Simulation summary

| crystal | case | method | remark | binding energy (positive if bound) relative to a free H atom and a free OH radical (charge +1 before and after) [eV] |
|---|---|---|---|---|
| a regular Si-Si bond with added H and OH near the interface of SiO2 on Si0.5Ge0.5(001) strained to Si | 1.6 Å into the Si0.5Ge0.5 from interface 1 | HSE06 | one site in one model; a lower structure may be missing; its rebonding leaves an atom further out short of a bond; its depth differs with its charge; not checked against measurements | 6.06 |